Calculated properties

Crystal & Case & Functional & Remark & Result \\
\hline
α-cristobalite SiO2(101) with 4.9 single silanols per nm² & ordered monolayer of the silanetriol C4H12O3Si (O-H* + R-Si(OH)3 → O-Si(OH)2R* + H2O, R = butyl) & BEEF-vdW on rev-vdW-DF2 geometries & not checked against measurements; the silanes aren't cross-linked; a small difference, which magnifies errors & ΔE per added molecule (2.45 → 4.90 molecules/nm², ΔE < 0 favorable) -0.6 eV \\
bare Cu(111) & ordered monolayer of the carboxylic acid C5H10O2 (R-COOH → RCOO* + ½ H2, R = butyl) & r²SCAN+rVV10 on rev-vdW-DF2 geometries & not checked against measurements; a small difference, which magnifies errors & ΔE per added molecule (3.64 → 4.55 molecules/nm², ΔE < 0 favorable) -1.1 eV; ΔE per added molecule (4.55 → 5.21 molecules/nm², ΔE < 0 favorable) -0.9 eV \\
4H-SiC(0001), with one OH on each top Si atom & ordered monolayer of the aminosilane C22H49NSi (O-H* + R-SiMe2(NMe2) → O-SiMe2R* + HNMe2, R = octadecyl) & r²SCAN+rVV10 on rev-vdW-DF2 geometries & not checked against measurements; on the hexagonally stacked one of this polytype's two terraces; a small difference, which magnifies errors & ΔE per added molecule (2.04 → 2.44 molecules/nm², ΔE < 0 favorable) -0.9 eV; ΔE per added molecule (2.44 → 3.05 molecules/nm², ΔE < 0 favorable) -1.0 eV \\
bare TiN(100) & ordered monolayer of the phosphonic acid C6H7O3P (R-PO(OH)2 → RPO3* + H2, R = phenyl) & rev-vdW-DF2 & not checked against measurements; a small difference, which magnifies errors & ΔE per added molecule (3.20 → 3.74 molecules/nm², ΔE < 0 favorable) -0.9 eV; ΔE per added molecule (3.74 → 4.48 molecules/nm², ΔE < 0 favorable) -2.6 eV \\
W(110) (clean surface) & inhibitor layer of diethyl disulfide (bound by Et2S2 → 2 C2H5S*), A = 1.48 nm² per cell & rev-vdW-DF2//r²SCAN+rVV10 & r2SCAN+rVV10 missed its lab check on layers' densities and losses & incremental reaction energy per molecule from 0 to 0.7 molecules per nm² -5.04 eV; incremental reaction energy per molecule from 0.7 to 1.3 molecules per nm² -4.96 eV; incremental reaction energy per molecule from 1.3 to 2 molecules per nm² -4.84 eV; incremental reaction energy per molecule from 2 to 2.7 molecules per nm² -3.79 eV; incremental reaction energy per molecule from 2.7 to 3.4 molecules per nm² -2.49 eV \\
Mo(110) (clean surface) & inhibitor layer of trimethoxy(propyl)silane (bound by Si(nPr)(OMe)3 → SiC5H13O2* + CH2O* + ½ H2), A = 1.54 nm² per cell & r²SCAN+rVV10 & this method missed its lab check on layers' densities and losses; its electronic state is in doubt; the first product reacted further & incremental reaction energy per molecule from 2 to 2.6 molecules per nm² 0.78 eV \\
bare α-Al2O3(0001) & ordered monolayer of the phosphonic acid C2H7O3P (R-PO(OH)2 → RPO3H* + H*, R = ethyl, H* on a surface anion) & optB88-vdW on rev-vdW-DF2 geometries & not checked against measurements; a small difference, which magnifies errors; at one density or more, protons moved, so the layer isn't quite the equation's product; at one density or more, includes a rearrangement of the surface & ΔE per added molecule (2.56 → 3.41 molecules/nm², ΔE < 0 favorable) -1.7 eV; ΔE per added molecule (3.41 → 5.11 molecules/nm², ΔE < 0 favorable) -3.3 eV \\
bare Pt(111) & inhibitor layer of butylphosphonic acid (bound by BuPO3H2 → PC4H10O3* + ½ H2), 1.67 nm² cell & optB88-vdW//r²SCAN+rVV10 & r2SCAN+rVV10 missed its lab check on layers' densities and losses & incremental reaction energy per molecule from 0 to 0.6 molecules per nm² -0.89 eV; incremental reaction energy per molecule from 0.6 to 1.2 molecules per nm² -1.33 eV; incremental reaction energy per molecule from 1.2 to 1.8 molecules per nm² -1.40 eV; incremental reaction energy per molecule from 1.8 to 2.4 molecules per nm² -0.86 eV; incremental reaction energy per molecule from 2.4 to 3 molecules per nm² -1.10 eV; incremental reaction energy per molecule from 3 to 3.6 molecules per nm² -0.70 eV \\
Ru(0001) (clean surface) & inhibitor layer of acetylacetone (enol) (bound by Hacac → C5H7O2* + ½ H2), A = 1.57 nm² per cell & optB88-vdW//r²SCAN+rVV10 & r2SCAN+rVV10 missed its lab check on layers' densities and losses & incremental reaction energy per molecule from 0 to 0.6 molecules per nm² -1.80 eV; incremental reaction energy per molecule from 0.6 to 1.3 molecules per nm² -1.80 eV; incremental reaction energy per molecule from 1.3 to 1.9 molecules per nm² -1.63 eV; incremental reaction energy per molecule from 1.9 to 2.5 molecules per nm² -0.73 eV; incremental reaction energy per molecule from 2.5 to 3.2 molecules per nm² -0.05 eV \\
native oxide of molybdenum, modeled as amorphous MoO$_3$ with 4.1 OH per nm² & inhibitor layer of acetic acid (bound by AcOH + OH* → C2H3O2* + H2O), A = 1.46 nm² per cell & HSE06-D3(BJ)//r²SCAN+rVV10 & r2SCAN+rVV10 missed its lab check on layers' densities and losses; one patch of a glass that a learned potential made; the full layer is unfavourable at 200 °C and 100 Pa & incremental reaction energy per molecule from 3.4 to 4.1 molecules per nm² 0.52 eV \\
a-Ta$_2$O$_5$ (4.7 OH/nm²) & inhibitor layer of pyridine (bound by pyridine → pyridine*), A = 1.27 nm² per cell & rev-vdW-DF2//r²SCAN+rVV10 & r2SCAN+rVV10 missed its lab check on layers' densities and losses; one more molecule would fit; one patch of a glass that a learned potential made; the slab has a lower form & incremental reaction energy per molecule from 0.8 to 1.6 molecules per nm² -1.16 eV; incremental reaction energy per molecule from 1.6 to 2.4 molecules per nm² -0.71 eV \\
adsorbate-free Co(0001) surface & ordered monolayer of the phosphonic acid C6H7O3P (R-PO(OH)2 → RPO3* + H2, R = phenyl) & BEEF-vdW on rev-vdW-DF2 geometries & not checked against measurements; a small difference, which magnifies errors & ΔE per added molecule (3.17 → 3.81 molecules/nm², ΔE < 0 favorable) -1.4 eV; ΔE per added molecule (3.81 → 4.76 molecules/nm², ΔE < 0 favorable) -1.9 eV \\
bare (111)-oriented Cu$_2$O surface & ordered monolayer of the amine C6H7N (R-NH2 → RNH2*, R = phenyl) & rev-vdW-DF2 & not checked against measurements; a non-stoichiometric surface may be more stable; a small difference, which magnifies errors; at one density or more, not every molecule is bonded to the surface; at one density or more, includes a rearrangement of the surface & ΔE per added molecule (3.23 → 4.84 molecules/nm², ΔE < 0 favorable) -0.6 eV \\
hydrogen-terminated silicon (111) surface with a single hydrogen atom on every outermost silicon atom & ordered monolayer of the alkyne C8H6 (Si-H* + R-C≡CH → Si-CH=CHR*, R = phenyl) & optB88-vdW on rev-vdW-DF2 geometries & not checked against measurements; a small difference, which magnifies errors & ΔE per added molecule (3.13 → 3.91 molecules/nm², ΔE < 0 favorable) -3.1 eV; ΔE per added molecule (3.91 → 5.21 molecules/nm², ΔE < 0 favorable) -2.0 eV \\
a-HfO$_2$ (6.7 OH/nm²) & inhibitor layer of tris(dimethylamino)(methyl)silane (bound by SiMe(NMe2)3 + H* → SiC5H15N2* + C2H7N), A = 1.19 nm² per cell & optB88-vdW//r²SCAN+rVV10 & r2SCAN+rVV10 missed its lab check on layers' densities and losses; one patch of a glass that a learned potential made; this layer may not form & incremental reaction energy per molecule from 0 to 0.8 molecules per nm² -1.47 eV; incremental reaction energy per molecule from 0.8 to 1.7 molecules per nm² -1.59 eV; incremental reaction energy per molecule from 1.7 to 2.5 molecules per nm² -0.54 eV \\
clean ($\bar{1}$11) surface of monoclinic ZrO$_2$ & ordered monolayer of the thiol C18H38S (R-SH → RS* + H*, R = octadecyl, H* on a surface anion) & optB88-vdW on rev-vdW-DF2 geometries & not checked against measurements; a small difference, which magnifies errors; at one density or more, protons moved, so the layer isn't quite the equation's product & ΔE per added molecule (2.25 → 4.51 molecules/nm², ΔE < 0 favorable) -3.0 eV \\
a-TiO$_2$ (4.1 OH/nm²) & inhibitor layer of acetic acid (bound by AcOH + OH* → C2H3O2* + H2O), A = 1.46 nm² per cell & ωB97M-V//r²SCAN+rVV10 & r2SCAN+rVV10 missed its lab check on layers' densities and losses; one patch of a glass that a learned potential made & incremental reaction energy per molecule from 0 to 0.7 molecules per nm² -0.76 eV; incremental reaction energy per molecule from 0.7 to 1.4 molecules per nm² -0.36 eV; incremental reaction energy per molecule from 1.4 to 2 molecules per nm² -0.18 eV; incremental reaction energy per molecule from 2 to 2.7 molecules per nm² -0.18 eV; incremental reaction energy per molecule from 2.7 to 3.4 molecules per nm² -0.14 eV; incremental reaction energy per molecule from 3.4 to 4.1 molecules per nm² 0.04 eV \\
amorphous Si3N4 with 4.3 NH2 and 4.3 NH per nm² & inhibitor layer of acetic acid (bound by AcOH + NH2* → C2H3O2* + NH3), 1.16 nm² cell & ωB97M-V//r²SCAN+rVV10 & r2SCAN+rVV10 missed its lab check on layers' densities and losses; one patch of a glass that a learned potential made; the slab has a lower form & incremental reaction energy per molecule from 0 to 0.9 molecules per nm² -0.77 eV; incremental reaction energy per molecule from 0.9 to 1.7 molecules per nm² -0.63 eV; incremental reaction energy per molecule from 1.7 to 2.6 molecules per nm² -0.52 eV; incremental reaction energy per molecule from 2.6 to 3.4 molecules per nm² -0.52 eV; incremental reaction energy per molecule from 3.4 to 4.3 molecules per nm² -0.50 eV \\
Si$_{0.5}$Ge$_{0.5}$(100)-(2×1) slab with one H adsorbed on each atom of the surface dimers & inhibitor layer of (dimethylamino)trimethylsilane (bound by SiMe3(NMe2) + H* → SiC3H9* + C2H7N), A = 1.22 nm² per cell & r²SCAN+rVV10 & this method missed its lab check on layers' densities and losses; this layer may not form & incremental reaction energy per molecule from 0 to 0.8 molecules per nm² -0.08 eV; incremental reaction energy per molecule from 0.8 to 1.6 molecules per nm² -0.11 eV; incremental reaction energy per molecule from 1.6 to 2.4 molecules per nm² 0.29 eV; incremental reaction energy per molecule from 2.4 to 3.3 molecules per nm² 0.50 eV \\
bare C54-TiSi2(001) & inhibitor layer of ethanol (bound by EtOH → C2H5O* + H*), 1.57 nm² cell & rev-vdW-DF2//r²SCAN+rVV10 & r2SCAN+rVV10 missed its lab check on layers' densities and losses; the slab has a lower form & incremental reaction energy per molecule from 3.8 to 4.5 molecules per nm² -1.34 eV; incremental reaction energy per molecule from 4.5 to 5.1 molecules per nm² -0.96 eV; incremental reaction energy per molecule from 5.1 to 5.7 molecules per nm² -0.51 eV \\
adsorbate-free Ag(111) surface & ordered monolayer of the thiol C2H6S (R-SH → RS* + ½ H2, R = ethyl) & r²SCAN+rVV10 on rev-vdW-DF2 geometries & not checked against measurements; without the metal adatoms that real thiolates bind; a small difference, which magnifies errors & ΔE per added molecule (3.97 → 4.63 molecules/nm², ΔE < 0 favorable) -1.0 eV; ΔE per added molecule (4.63 → 5.56 molecules/nm², ΔE < 0 favorable) -0.4 eV \\
bare Pnma-NiSi(010) (b < a, c) & inhibitor layer of aniline (bound by aniline → C6H6N* + H*), A = 1.13 nm² per cell & rev-vdW-DF2//r²SCAN+rVV10 & r2SCAN+rVV10 missed its lab check on layers' densities and losses; the slab has a lower form & incremental reaction energy per molecule from 0 to 0.9 molecules per nm² -1.78 eV; incremental reaction energy per molecule from 0.9 to 1.8 molecules per nm² -1.53 eV; incremental reaction energy per molecule from 1.8 to 2.7 molecules per nm² -1.04 eV; incremental reaction energy per molecule from 2.7 to 3.5 molecules per nm² -0.79 eV \\